{"formula": "Nb2Ru", "sg": "P-3m1", "case": "(10-10) surface, 15.6 Å film", "xc": "AM05", "workfunction [eV]": 3.47}
{"formula": "Mg2CdS3", "sg": "Fdd2", "case": "(010) surface, 12.1 Å film", "xc": "PBEsol", "CBM depth below vacuum [eV]": 3.81}
{"formula": "RuNiGe₄", "sg": "No. 69", "case": "point defect V_Ge[0], 24 atoms per supercell", "xc": "GAM", "DOS near EF (about ±0.4 eV) [states/eV per atom]": 0.449}
{"formula": "La₃NiSn", "sg": "No. 194", "case": "point defect Pb_Sn, 1 out of 6", "xc": "BEEF-vdW", "substitutional energy [eV]": 0.34}